compound & system & method & remark & transition level above valence band of amorphous InGaZnO4 (+6/+5) [eV] & transition level above valence band of amorphous InGaZnO4 (+4/+3) [eV] & transition level above valence band of amorphous InGaZnO4 (+3/+2) [eV] \\
\hline
Se-decorated O vacancy near the interface of amorphous Al$_{2}$O$_{3}$ on amorphous InGaZnO$_{4}$ & within non-crystalline InGaZnO$_{4}$, 0.2 Å from interface no. 1 & TASK & one site in one model; a metastable level in HSE06; the glass itself may hold the carrier; the passivant doesn't stay bonded at the defect; includes a wider rearrangement of the stack; an unsure charge correction; its depth differs with its charge; the same calculation in HSE06 missed its lab check & 0.61 & 1.73 & 0.85 \\